Ar–Sn pair (neutral atoms, isolated), lowest electronic state found, relative to the separate atoms by scalar-relativistic CCSD(T) (remark: not checked against measurements) => two-body interaction energy at 1.2 Å separation 72.25 eV, two-body interaction energy at 1.3 Å separation 50.12 eV, two-body interaction energy at 1.4 Å separation 34.63 eV, two-body interaction energy at 1.5 Å separation 23.85 eV, two-body interaction energy at 1.6 Å separation 16.41 eV, two-body interaction energy at 1.8 Å separation 7.790 eV
Pca2₁ Hf₀.₅Zr₀.₅O₂ with 3.12% Mg on cation sites, compensated by vacancies on 1.56% of O sites, (001) film at -1% biaxial strain, one quasi-random Zr16Hf15MgO63 cell, uniform polarization reversal through the tetragonal structure by LDA (remark: the same calculation in r2SCAN+rVV10 missed its lab check; real films switch at far lower fields) => forward intrinsic coercive field (maximum-slope estimate from the switching path) 10.5 MV/cm, E_c (intrinsic, max. path slope, backward) 9.7 MV/cm
a-InGaZnO₄ cooled at a rate of 3 × 10¹² K/s, metal with a share of the trapped electrons at an O vacancy (charge 0) by HSE06 ΔSCF on r²SCAN geometries (remark: not checked against measurements; a learned potential made the glass) => Ga 2p core-level shift (CLS) averaged over 19 Ga sites and referenced to the mean Ga binding energy in the defect-free film -0.42 eV, ΔE_B(Ga 2p) relative to the Ga average in the defect-free film (minimum of 19 Ga sites) -0.99 eV, Ga 2p binding energy minus its mean over Ga atoms in the defect-free film, highest of 19 sites where the atom in question is Ga 0.09 eV, 1-sigma scatter of the Ga 2p core-electron binding energy shift (ΔCEBE) across 19 sites where the atom concerned is gallium 0.29 eV
CH₃CNHC on the (0001) surface of ruthenium by optB88-vdW//rev-vdW-DF2 (remark: the same calculation in rev-vdW-DF2 missed its lab check) => formation energy E_f with respect to gaseous CH₄, NH₃ and H₂ 3.01 eV
the reaction cyclo[C(CH2CH3)(SiI3)CHCHCHCH]* → cyclo[C(CH2CH3)(SiI2)CHCHCHCH]* + I* on Ni/Si-terminated NiSi(111) by harmonic transition-state theory on rev-vdW-DF2 (remark: this method missed its lab check on barriers; the barrier may be too low, as DFT didn't follow the whole path) => log₁₀ of the forward rate constant k_f (s⁻¹) at 200 °C 7.1, log₁₀ of the forward rate constant k_f (s⁻¹) at 300 °C 8.2, log₁₀ of the forward rate constant k_f (s⁻¹) at 400 °C 9.0, log10 k_b (s⁻¹ per site, unit coverages) at 300 °C -7.9, log10 of the reactive sticking probability at 300 °C 0.0
gaseous Sn(SMe)4, name: tetrakis(methanethiolato)tin by ωB97X-D3(BJ) => ZPE 4.307 eV
Hf(OEt)4 adsorbed on Si(100)-(2×1), with one Cl on each dimer atom, coverage 0.42 per nm², intact by r²SCAN+rVV10 (remark: at best metastable, as a reacted form is lower in r2SCAN+rVV10) => shortest nonbonded distance from Hf of the adsorbed species to Cl of the substrate surface 3.94 Å, largest Δr(Hf–O) upon adsorption 0.021 Å
180° ferroelectric domain wall lying in the (101̄0) plane of wurtzite GaP, the zigzag inversion boundary IDB* by PBEsol (remark: not checked against measurements; sensitive to the k-mesh) => wall energy 235.3 mJ/m²
amorphous InGaZnO_x (In/Ga/Zn molar ratio 5/1/3), O atom (bonded to 2 In and 2 Zn; 3.48 Å from the defect) at an O vacancy holding one H (charge +1; as H on metal; the missing O was bonded to 3 In and 1 Zn; nearest metals In at 2.0 Å, In at 2.2 Å, Zn at 2.2 Å, In at 2.7 Å and In at 3.5 Å) by HSE06 on r²SCAN geometries (remark: such values missed their lab check; a learned potential made the glass; the sign means little, as η is near 1) => electric quadrupole coupling constant C_Q of the O-17 nucleus 3.55 MHz
B3 aluminium arsenide, Ge substituting for Al (GeAl), in its lowest form at each charge by DD-r²SCAN (remark: not checked against measurements) => elastic dipole P at charge 0, with P_ij = P δ_ij (positive for expansion of the host) 2.5 eV
an isolated pair of neutral Te and Cs atoms, lowest electronic state found, head-on collision, by centre-of-mass energy by scalar-relativistic r²SCAN (remark: not checked against measurements) => apsis of the collision at 1000 eV 0.750 Å, apsis of the collision at 3000 eV 0.537 Å
H_i defect in amorphous In-Ga-Zn oxide, cation ratio In:Ga:Zn = 1:3:6, 154-atom sample no. 8 by r²SCAN + transition-state theory (remark: a learned potential made the glass; not checked against measurements) => H/D diffusivity ratio, D_H/D_D, at 100 °C 1.5, H/D diffusivity ratio, D_H/D_D, at 200 °C 1.4, H/D diffusivity ratio, D_H/D_D, at 300 °C 1.4, H/D diffusivity ratio, D_H/D_D, at 400 °C 1.3
gaseous AlMe2(NCO), name: (isocyanato)dimethylaluminium by ωB97M-V//ωB97X-D3(BJ) => proportion of Al 3p character in the extra electron's orbital in the optimised anion structure 50 %, proportion of Al 3s character in the extra electron's orbital in the optimised anion structure 20 %, proportion of C 2p character in the extra electron's orbital in the optimised anion structure 7 %, proportion of H 1s character in the extra electron's orbital in the optimised anion structure 6 %, excess-electron orbital weight outside the occupied free-atom shells (relaxed anion) 12 %, excess-electron orbital RMS radius (optimised anion) 2.3 Å
wurtzite GaN alloyed with Li and Nb at 4.17% and 4.17% of the cation sites, respectively, stress-free, one quasi-random Ga44Li2Nb2N48 cell by r2SCAN (remark: not checked against measurements) => √(C_33^D/ρ) 7.80 km/s
surface reaction HCl(ads) → Cl(ads) + H(ads) on Si-terminated TaSi₂(101̄2) by optB88-vdW//rev-vdW-DF2 (remark: not checked against measurements) => ΔE_rxn (species adsorbed separately) -1.41 eV
CH₃CH₂CH₃ on the (321) surface of molybdenum by RPBE//rev-vdW-DF2 (remark: the same calculation in rev-vdW-DF2 missed its lab check) => adsorption energy E_ads (negative = bound) 0.21 eV, formation energy relative to CH₄(g) and H₂(g) 1.81 eV